Simulation summary

At the optB88-vdW//r2SCAN+rVV10 level, the reaction Hf(OiPr)4 → C12H27HfO4* + H* (by C-H scission; Hf(OiPr)4 = tetraisopropoxohafnium) at a full inhibitor layer of acetic acid (bound by AcOH → C2H3O2* + ½ H2; 7.4 per nm²), less one molecule per cell, on clean (110) facet of W (supercell area of 1.48 nm²) (remark: not checked against measurements) shows a transition-state energy (relative to the separated reactants) of 1.69 eV, an activation barrier (from the adsorbed state) of 2.71 eV, a shift of the transition-state energy by the inhibitor (inhibited less uninhibited surface, each at its best site) of 4.55 eV and a reaction energy (from the separated reactants to the adsorbed products) of 1.41 eV.
According to r2SCAN+rVV10, the reaction N-H* + MoOF4 → N-MoOF3* + HF on β-Si3N4(0001) with surface group densities of 6.0 nm⁻² (OH) and 6.0 nm⁻² (NH) (supercell area of 1.50 nm²) (remark: this method missed its lab check on barriers; a lower path may exist; the slab has a lower form) has a transition-state energy (relative to the separated reactants) of 1.05 eV.
According to r2SCAN+rVV10, the reaction HfCl4 → HfCl3* + Cl* at a full inhibitor layer of aniline (bound by aniline → C6H6N* + ½ H2; 4.5 per nm²) on bare TiN(100) slab (supercell area of 1.78 nm²) (remark: not checked against measurements; from a constrained structure, not a true saddle; the inhibitors move aside, over an unknown barrier) has a transition-state energy (relative to the separated reactants) of 0.85 eV, an activation barrier (from the adsorbed state) of 1.24 eV and a shift of the transition-state energy by the inhibitor (inhibited less uninhibited surface, each at its best site) of 2.90 eV.
At the r2SCAN+rVV10 level, the reaction MoO2Cl2 → MoO2Cl* + Cl* at a full inhibitor layer of (dimethylamino)trimethylsilane (bound by SiMe3(NMe2) → SiC5H14N* + ½ H2; 1.9 per nm²) on bare Ru(0001) (1.57 nm² cell) (remark: not checked against measurements; a lower path may exist; the inhibitors move aside, over an unknown barrier; the top may be a constrained point on the way into the layer) shows a transition-state energy (relative to the separated reactants) of -0.75 eV.
According to r2SCAN+rVV10, the reaction O-[C5H13O2Si]* + MoO2Cl2 → O-MoOCl2(O[C5H13O2Si])* at a full inhibitor layer of trimethoxy(propyl)silane (bound by Si(nPr)(OMe)3 + H* → SiC5H13O2* + CH4O; 2.8 per nm²) on amorphous SiO2 with 4.1 OH/nm² (supercell area of 1.45 nm²) (remark: not checked against measurements; one patch of a glass that a learned potential made; the slab has a lower form) has a transition-state energy (relative to the separated reactants) of 0.80 eV, an activation barrier (from the adsorbed state) of 1.23 eV and a reaction energy (from the separated reactants to the adsorbed products) of -0.25 eV.
According to HSE06-D3(BJ)//r2SCAN+rVV10, the reaction [CHO2]* + MoO2Cl2 → Cl* + [CHO2]MoO2Cl* at a full inhibitor layer of HCOOH (bound by HCOOH + OH* → CHO2* + H2O; 4.5 per nm²) on amorphous Al2O3 with 7.2 OH/nm² (supercell area of 1.11 nm²) (remark: not checked against measurements; an unconfirmed saddle; one patch of a glass that a learned potential made; the slab has a lower form) has a transition-state energy (relative to the separated reactants) of 0.37 eV and an activation barrier (from the adsorbed state) of 1.47 eV.
According to optB88-vdW//r2SCAN+rVV10, the reaction [C2H5O]* + Ru(tmm)(CO)3 → [C2H5O]Ru(tmm)(CO)2* + CO (Ru(tmm)(CO)3 = tricarbonyl(trimethylenemethane)ruthenium) at a full inhibitor layer of ethanol (bound by EtOH + OH* → C2H5O* + H2O; 5.9 per nm²), less one molecule per cell, on amorphous HfO2 with 6.7 OH per nm² (1.19 nm² cell) (remark: not checked against measurements; a higher saddle may lie on the way; from a constrained structure, not a true saddle; one patch of a glass that a learned potential made; the constraint may raise the top) has a transition-state energy (relative to the separated reactants) of 2.49 eV and an activation barrier (from the adsorbed state) of 3.30 eV.